{"compound": "wurtzite GaN co-doped with Ca (16.7% of cation sites) and Sn (16.7% of cation sites)", "system": "fully relaxed Ga32Ca8Sn8N48 supercell, one special quasi-random structure", "method": "r2SCAN meta-GGA", "remark": "not checked against measurements", "thickness coupling coefficient kt² [%]": 3.7}
{"compound": "gaseous CH3NHCCHC(CH3)NCH3", "method": "ωB97M-V//ωB97X-D3(BJ)", "remark": "not checked against measurements", "ionization energy (adiabatic) [eV]": 5.77}
{"compound": "Al", "space_group": "Fm-3m, No. 225", "system": "free-standing wire, 1.47 nm across and running along [110],, longitudinal transport at 300 K, 30 atoms per period", "method": "RPBE on rescaled r²SCAN geometries", "remark": "not checked against measurements", "ballistic conductance [G₀]": 22.7, "ballistic conductance normalised to cross-sectional area [×10¹⁵ S/m²]": 1.01, "ballistic G/A as a fraction of the bulk value": 0.697, "(σ/τ)/(σ/τ)_bulk at equal constant τ": 0.552}
{"compound": "Ga7Pt3", "space_group": "Im-3m, No. 229", "system": "cell and coordinates from the r²SCAN meta-GGA", "method": "HSE06 hybrid DFT", "ballistic conductance per unit area across the (001) plane [×10¹⁵ S/m²]": 0.446, "ballistic conductance per unit area across the (110) plane [×10¹⁵ S/m²]": 0.413, "ballistic conductance per unit area across the (111) plane [×10¹⁵ S/m²]": 0.419}
{"compound": "hydroxylated α-Al2O3(0001) surface with 15.3 bridging OH groups per nm²", "system": "band of the O-H stretch of hydrogen-bonded OH bonded to two Al (one mode per cell) at the reacting site after the step O-MoF5* + H2O → O-MoF4(OH)* + HF (earlier: MoF6 binds at O-H and loses F as HF), 1.4 nm² per periodic cell", "method": "GGA-PBEsol", "remark": "not checked against measurements; the product may have lower forms", "IR intensity per cell with the field normal to the surface [km/mol]": 110}
{"compound": "fluorinated wurtzite ZnO(0001) (5.6 bridging F/nm²) after adsorption of 5.5 HF/nm²", "system": "removal of one surface atom as H2O(g), 1.08 nm² slab cell", "method": "HSE06//r²SCAN+rVV10", "remark": "not checked against measurements; a rebuilt layer, which a real surface needn't reach; an upper bound; the polar slab has an unscreened field", "ΔE_removal at the most favorable site found, with any ligands drawn from the surface [eV]": 2.16}
{"compound": "a single Co adatom on two layers of pseudomorphic Co on Cu(111)", "method": "r²SCAN+rVV10", "remark": "this method missed its lab check on metal adatoms; the added element's arrangement is assumed", "adsorption energy relative to the free atom (negative = bound) [eV]": -4.015}
{"compound": "w-ZnS", "system": "fully relaxed cell", "method": "r2SCAN meta-GGA", "a-axis lattice constant [Å]": 3.807, "unit-cell edge c [Å]": 6.248}
{"compound": "electron-attachment-induced fragmentation of vapor-phase IrBr(CO)3 into Ir(CO)3⁻ and neutral Br", "method": "ωB97M-V//ωB97X-D3(BJ)", "remark": "not checked against measurements", "thermodynamic energy threshold E_thr at 0 K [eV]": 1.05}
{"compound": "β-Si3N4(0001) with 6.0 NH2 and 6.0 NH per nm²", "system": "reaction N-H* + SiH2I2 → N-SiHI2* + H2 (first ligand exchange), 1.50 nm² cell", "method": "transition-state theory on HSE06-D3(BJ)//r²SCAN+rVV10 with a CCSD(T) cluster correction", "remark": "r2SCAN+rVV10 missed its lab check on barriers", "log10 of the reaction rate per free site (s⁻¹) from the gas phase at 1 Torr and 100 °C": -11.0, "log10 of the reaction rate per free site (s⁻¹) from the gas phase at 1 Torr and 200 °C": -8.7, "log10 of the reaction rate per free site (s⁻¹) from the gas phase at 1 Torr and 300 °C": -7.2, "log10 of the reaction rate per free site (s⁻¹) from the gas phase at 1 Torr and 400 °C": -6.1, "log10(k/s⁻¹) from the adsorbed state at 100 °C": -6.8, "log10(k/s⁻¹) from the adsorbed state at 200 °C": -2.6}
{"compound": "the reaction (CH3)3CN* → CH3C(CH3)N* + CH3* on Si-terminated hexagonal MoSi2(10-11)", "method": "rev-vdW-DF2", "d_TS(C–C) of the breaking bond [Å]": 2.13, "modulus of the imaginary harmonic frequency of the transition structure on a rigid slab [1/cm]": 425, "net Bader charge of the adsorbate at the transition state [e]": -1.24, "ΔZPE‡ (forward) [eV]": -0.12}
{"compound": "AlAu", "space_group": "P21/m, No. 11", "system": "Al_Au-V_Au pair, cell_angle_beta 92", "method": "r²SCAN + transition-state theory with r²SCAN vibrations", "remark": "this method missed its lab check on diffusion in compounds; a lower path may exist; the path runs obliquely to this direction", "log10 of the defect diffusion coefficient D_d in cm²/s at 300 °C across (001)": -13.5}
{"compound": "Al(CH3CH(CH2)CH3)2(Me-amd) adsorbed on Al-terminated RuAl(100)", "system": "Me-amd: N,N'-dimethylacetamidinate", "method": "optB88-vdW//rev-vdW-DF2", "remark": "the same calculation in rev-vdW-DF2 missed its lab check on binding energies", "adsorption Gibbs free energy ΔG_ads(T, p) at T = 200 °C and p = 10 Pa, harmonic approximation [eV]": -0.28, "adsorption Gibbs free energy ΔG_ads(T, p) at T = 300 °C and p = 10 Pa, harmonic approximation [eV]": 0.07, "adsorption Gibbs free energy ΔG_ads(T, p) at T = 400 °C and p = 10 Pa, harmonic approximation [eV]": 0.42}
{"compound": "amorphous InGaZnO4 quenched at 270 K/ps", "system": "O atom (bonded to 1 In, 1 Ga and 1 Zn at 1.87 to 2.05 Å), pristine, quenched model 7", "method": "HSE06 on r²SCAN geometries", "remark": "such values missed their lab check; a learned potential made the glass", "¹⁷O quadrupolar coupling constant C_Q [MHz]": 5.68}
{"compound": "H-covered Si0.75Ge0.25(001)-2×1, strained to the lattice of Si (−1.0%)", "system": "reaction Si3H8(g) + H* → SiH3* + Si2H6(g) (exchange with a surface group; the molecule's Si atom gives one of its own H atoms to the leaving group, and takes the surface's) at a surface Si atom, 2.36 nm² cell", "method": "transition-state theory on HSE06-D3(BJ)//r²SCAN+rVV10", "remark": "not checked against measurements; one random arrangement of the alloy", "log10 of the reaction rate per free site in s⁻¹ from the gas at 1 Torr and 400 °C": -8.6, "log10 of the reaction rate per free site in s⁻¹ from the gas at 1 Torr and 600 °C": -6.2, "log10 of the reaction rate per free site in s⁻¹ from the gas at 1 Torr and 800 °C": -4.7, "log10 of the reaction rate per free site in s⁻¹ from the gas at 1 Torr and 1000 °C": -3.6, "log10(k/s⁻¹) from the adsorbed state at 400 °C": -1.4, "log10(k/s⁻¹) from the adsorbed state at 600 °C": 1.9}
{"compound": "TaSi2", "space_group": "P6222, No. 180", "system": "migration of a lattice Si atom into a neighboring V_Si site, jump vector (0.32, 0.63, 0) in fractional coordinates, jump length 2.62 Å", "method": "RPBE", "remark": "not checked against measurements", "activation barrier for the jump [eV]": 0.67}